formula & symmetry & case & functional & remark & surface energy γ [J/m²] \\
\hline
(1 1 4)-oriented tetragonal Ac$_{5}$Ni$_{6}$Rh$_{4}$B$_{10}$C$_{5}$ surface & I4/mmm, no. 139 & NSP calculation & r2SCAN meta-GGA & - & 1.38 \\
(0 0 1)-oriented tetragonal ZrVSi surface & P4/nmm, no. 129 & - & r2SCAN meta-GGA & - & 2.09 \\
(0001)-oriented trigonal BaSr$_{2}$Mg$_{2}$Cu$_{2}$As$_{2}$P$_{2}$ surface & P-3, no. 147 & - & r2SCAN meta-GGA & - & 0.71 \\
(1 0 -1)-oriented monoclinic AgScHfSe$_{4}$ surface & Pm, no. 6 & - & r2SCAN meta-GGA & - & 0.35 \\
KPb12MoS14 & P1 & (013) surface & r²SCAN+rVV10 & - & 0.41 \\
(10-13)-oriented hexagonal Y$_{4}$InN$_{3}$ surface & P6$_{3}$/mmc, no. 194 & - & r2SCAN meta-GGA & perhaps lowered by a distortion & 1.48 \\
(10-17)-oriented rhombohedral Tl$_{2}$Se$_{3}$ surface & R-3m, no. 166 & - & r²SCAN+rVV10 & - & 0.31 \\
(1 1 1)-oriented tetragonal SiAs$_{2}$Se$_{4}$ surface & P4$_{2}$/m, no. 84 & - & r²SCAN+rVV10 & - & 0.37 \\
orthorhombic CrWTa$_{5}$C$_{5}$ & Cmmm, No. 65 & (001) facet & r2SCAN meta-GGA & - & 1.90 \\
(0001)-oriented rhombohedral Sc$_{2}$ZrRe$_{5}$ surface & R-3m, no. 166 & - & r2SCAN meta-GGA & - & 2.70 \\
(0 4 1)-oriented monoclinic WAl$_{4}$ surface & Cm, no. 8 & - & r2SCAN meta-GGA & - & 1.60 \\
(1 1 1)-oriented tetragonal Sc$_{3}$Ni$_{5}$B$_{2}$ surface & P4/mbm, no. 127 & - & r2SCAN meta-GGA & - & 1.98 \\
(0 0 1)-oriented monoclinic Hf$_{4}$Ta$_{5}$Si$_{6}$N$_{18}$ surface & C2/m, no. 12 & - & r2SCAN meta-GGA & - & 0.07 \\
(3 0 1)-oriented cubic NdOs$_{4}$P$_{12}$ surface & Im-3, no. 204 & - & r2SCAN meta-GGA & - & 1.65 \\
HfS3 & P21/m & (001) surface & r²SCAN+rVV10 & - & 0.17 \\
(3 0 -1)-oriented monoclinic SrNd$_{2}$Os$_{3}$Si$_{9}$ surface & Cm, no. 8 & - & r2SCAN meta-GGA & - & 1.44 \\
(1 0 0)-oriented triclinic Ag$_{24}$PdS$_{7}$Br$_{8}$ surface & P-1, no. 2 & - & r2SCAN meta-GGA & perhaps lowered by a distortion & 0.15 \\
(0001)-oriented rhombohedral Zr$_{3}$C$_{2}$O$_{2}$ surface & R-3m, no. 166 & - & r2SCAN meta-GGA & - & 0.42 \\
Li5TiN3 & Imm2 & (010) surface & r2SCAN meta-GGA & - & 0.82 \\
(1 1 0)-oriented L21 TiMnCo$_{2}$ surface & - & - & r2SCAN meta-GGA & - & 2.55 \\
(21-31)-oriented rhombohedral LiBa$_{2}$Ag$_{16}$ surface & R3m, no. 160 & - & r2SCAN meta-GGA & - & 0.82 \\
(1 0 1)-oriented orthorhombic Tl$_{3}$VO$_{4}$ surface & Imm2, no. 44 & - & r2SCAN meta-GGA & - & 0.30 \\
(3 0 1)-oriented cubic CaCu$_{3}$Co$_{4}$O$_{12}$ surface & Im-3, no. 204 & - & r2SCAN meta-GGA & - & 1.41 \\
(2 0 -3)-oriented monoclinic Na$_{2}$Ba$_{4}$(O$_{2}$)$_{5}$ surface & C2/m, no. 12 & - & r2SCAN meta-GGA & - & 0.34 \\